Computed values

- the gas-phase dissociative ionization e⁻ + CH2Cl2 → CH2Cl + Cl⁺ + 2 e⁻: CCSD(T)//ωB97X-D3(BJ) thermochemical reaction threshold ΔE(0 K) 16.21 eV
- reduced-density amorphous InGaZnO$_{4}$ (ρ = 5.53 g cm⁻³), 12 O atoms (those within 4 Å of the defect) at an O vacancy holding one H (charge -1; as H on metal; the missing O was bonded to 1 Ga and 2 Zn; nearest metals Ga at 1.8 Å, Zn at 2.1 Å, Zn at 2.6 Å, In at 2.9 Å and Ga at 3.1 Å): DFT (r2SCAN) (remark: not checked against measurements; a learned potential made the glass; the structure isn't a minimum in HSE06; it may ionize in a larger cell; metals trap two of the electrons, and in HSE06 such forms are almost never as stable as charge +1; includes a lasting rearrangement of the glass; without the cell's charged background, about 0.2 eV higher per unit of positive charge) site-averaged initial-state O 1s CLBE shift relative to the same sites without the defect 0.03 eV
- Cu (space group Fm-3m), S on Cu's site: DFT (PBEsol) (remark: not checked against measurements) ΔE$_{f}$ relative to the most stable S site 0.00 eV
- polar o-phase (Pca21) HfO$_{2}$ (011) film with 8 layers of metal ions and vacuum on both sides, P along c, adsorption of 2 OH⁻ on the P+ surface and 2 H⁺ on the P− surface per 37 Å²: r2SCAN+rVV10 (remark: not checked against measurements; includes the effect of the field from its faces' net charge; it may have no barrier to the lower form; rough, as the bare film leaves this phase; only metastable) reaction energy relative to the bare film per pair of charges added to the surfaces, with uptake of H$_{2}$O (negative if favorable) -1.174 eV
- reaction Mo(Cp)* + O* → Mo* + cyclo[CH(O)CHCHCHCH]* on Mo(110): RPBE//rev-vdW-DF2 (remark: the saddle has no imaginary mode on a rigid slab; the saddle is only one stage's, and another may be higher; a lower path, on which other bonds change too, may exist; the barrier may be far too high, as the path may not begin at the reactant's lowest pose; DFT didn't follow the whole path) activation energy relative to the separately adsorbed reactants 2.32 eV
- clean Si(001)-(2×1) terraces separated by rebonded SB steps, reaction AsH3(g) → AsH2* + H* (dissociative adsorption) at two neighbouring rebonded atoms at a step's foot (bare Si and bare Si), surface supercell of 4.73 nm²: transition-state theory on HSE06-D3(BJ)//r2SCAN+rVV10 (remark: r2SCAN+rVV10 missed its lab check on barriers; the steps were kept buckled, though a level form with spins is lower in some methods) log10(rate/s⁻¹) per free site from the gas at 1 Torr, 800 °C 4.5, log10(rate/s⁻¹) per free site from the gas at 1 Torr, 1000 °C 4.3, common logarithm of the rate constant in s⁻¹ for the adsorbed reactant to cross the barrier at 400 °C 11.6, common logarithm of the rate constant in s⁻¹ for the adsorbed reactant to cross the barrier at 600 °C 11.7, common logarithm of the rate constant in s⁻¹ for the adsorbed reactant to cross the barrier at 800 °C 11.8, common logarithm of the rate constant in s⁻¹ for the adsorbed reactant to cross the barrier at 1000 °C 11.9
- amorphous WO$_{3}$ with an OH density of 4.1 nm⁻², as a model of native W oxide, MoO2Cl2 adsorbed on a full inhibitor layer of bis(dimethylamino)dimethylsilane (bound by SiMe2(NMe2)2 + 2 H* → SiC4H13N* + C2H7N; 2.0 per nm²), supercell area of 1.46 nm²: rev-vdW-DF2//r2SCAN+rVV10 (remark: not checked against measurements; one patch of a glass that a learned potential made; other bonds change too) molecular E$_{ads}$, negative for exothermic adsorption -0.72 eV
- amorphous SiO2 with 4.1 OH per nm², reaction O-[C4H12NSi]* + Ru(EtCp)(NC4H4) → O-Ru(NC4H4)* + [C4H12NSi]EtCp (Ru(EtCp)(NC4H4) = (ethylcyclopentadienyl)(pyrrolyl)ruthenium) at a full inhibitor layer of bis(dimethylamino)dimethylsilane (bound by SiMe2(NMe2)2 + H* → SiC4H12N* + C2H7N; 2.1 per nm²), 1.45 nm² cell: HSE06-D3(BJ)//r2SCAN+rVV10 (remark: not checked against measurements; a higher saddle may lie on the way; from a constrained structure, not a true saddle; one patch of a glass that a learned potential made; the slab has a lower form) saddle-point energy relative to the isolated reactants 3.21 eV, transition-state energy relative to the adsorbed state 3.93 eV